Simulation summary

We ran EAM (force field) on Co3Au7 (C2/m) (remark: without LO-TO splitting) and found that its maximum zone-center phonon frequency (no LO-TO splitting) is 181 cm^-1.